Simulation summary

Ru(0001), with a quarter layer of O in hcp hollows (2×2), surface Ru atom (bonded to 9 Ru, and to N of the adsorbate; 1.2 Å below the adsorbate-free surface's top heavy atom) beside intact adsorbed benzotriazole, coverage 0.99 per nm² by r2SCAN on r2SCAN+rVV10 geometries -> Bader charge of Ru (ground state) 0.16 e, Bader charge of Ru (with the core hole, counting its charge) -0.15 e